bare InP(110), band of the umbrella of CH3 bonded to N (mixed with the antisymmetric deformation of CH3 bonded to Si; 2 modes per cell) at the reacting site after the step SiMe3(NMe2) → SiMe3* + NMe2*, 1.5 nm² cell by GGA-PBEsol (remark: not checked against measurements; the product may have lower forms; rough, from few k-points) -> infrared band strength per cell, summed over the two in-plane axes 8.4 km/mol